DFT results

Formula  Space group  System  Functional  Remark  Result
fluorinated α-Al₂O₃(0001) (15.3 bridging F/nm²)  -  -  r2SCAN ΔSCF on r2SCAN+rVV10 geometries  its lab check passed, but had no case like this; its calibration, in a metal, may not carry over  vacuum-referenced Al 2p3/2 XPS binding energy of the interior component at a depth of roughly 3 Å (calibrated to a single measured peak) 81.38 eV
Si–Si bond cleavage in the silicon cluster model SiH₂(SiH₃)-SiH₃ by HF with HCl in aqueous solution  -  adduct-free direct pathway, 1 M etchant as a preformed complex, 3 added explicit waters  B3LYP-D4/C-PCM  this method missed its lab check  free energy difference at 25 °C between the two points that fix the ωB97M-V barrier (upper minus lower) 151.4 kJ mol⁻¹
gas-phase reaction IrCl(cod) → Ir(cod) + Cl  -  cod: 1,5-cyclooctadiene  a collision-limit estimate on PBE0-D3(BJ)  not checked against measurements  log10 of an upper bound on the high-pressure rate constant in s⁻¹ at 200 °C -32.8; log10 of an upper bound on the high-pressure rate constant in s⁻¹ at 300 °C -24.1; log10 of an upper bound on the high-pressure rate constant in s⁻¹ at 400 °C -18.0
C2/m β-Ga₂O₃ with 8.33% Hf-for-Ga substitution (3.2×10²¹ dopants per cm³)  -  ordered array of neutral impurities, 6 nearest-neighbor O, pure host's r2SCAN lattice, spin-orbit coupling neglected  HSE06 on r2SCAN geometries  not checked against measurements  mean E − E_VBM of the Hf d level in the CB 7.31 eV; offset from the valence band maximum to the low-energy edge of the hafnium d resonance in the conduction band 6.91 eV; energy above the valence band edge of the top of the Hf d level in the conduction band 7.84 eV; filling fraction of the Hf d band within the conduction band 0.0 %; projection of the conduction-band Hf d level onto the Hf atom 58 %
Au self-diffusion along the Σ11 (113)[1-10] symmetric tilt grain boundary in fcc Au  -  -  r2SCAN meta-GGA  this method missed its lab check  Em(V_Au) along [1-10] 0.16 eV; Em(V_Au) along [33-2] 0.45 eV
the gas-phase dissociative ionization e⁻ + Cu(NH2)(acac) → Cu(NH2)⁺ + acac + 2 e⁻  -  acac: acetylacetonato  PBE0-D3(BJ)//ωB97X-D3(BJ)  not checked against measurements  minimum energy thermochemically required for the reaction at 0 K 11.17 eV
Ba₅Ga₅Pb  No. 187  r2SCAN-optimized geometry  r2SCAN + SOC + Boltzmann transport with a constant mean free path  the same calculation in r2SCAN missed its lab check; may not be converged  ordinary RH (B ∥ a, B → 0, 295 K) 14.1 ×10⁻¹⁰ m³/C; low-field ordinary RH (295 K, H ∥ c) -4.01 ×10⁻¹⁰ m³/C; orientation-averaged normal Hall coefficient at 295 K (low field, negative for n-type conduction) 8.04 ×10⁻¹⁰ m³/C
clean Mo(110) vs. amorphous SiO₂ with 4.1 OH/nm²  -  initial uptake of GaCl3 after the inhibitor aniline (100 Pa; a layer with a one-molecule gap in each cell wherever it stays), p_precursor = 10 Pa  transition-state theory on optB88-vdW//r2SCAN+rVV10 (no better than guessing on published processes)  r2SCAN+rVV10 missed its lab check on sticking probabilities; first steps on ideal surfaces, not a film's selectivity; one patch of a glass that a learned potential made; the slab has a lower form; this approach missed its lab check on selectivity; uptake on Mo(110) may be too high  log10 of the uptake selectivity for Mo(110) over SiO₂ (ratio of rates) at 150 °C 0.2; log10 of the uptake selectivity for Mo(110) over SiO₂ (ratio of rates) at 250 °C 0.6; log10 of the uptake selectivity for Mo(110) over SiO₂ (ratio of rates) at 350 °C 1.2